Simulation summary

## orthorhombic Mg<sub>3</sub>PdAg (Cmcm)
r²SCAN results
reflection dip wavelength λ<sub>dip</sub>: 580 nm
R<sub>min</sub> at the reflectivity dip: 63 %

## Ba2Au3InSn4 (P-4m2)
r²SCAN results
reflection dip wavelength λ<sub>dip</sub>: 470 nm
R<sub>min</sub> at the reflectivity dip: 51 %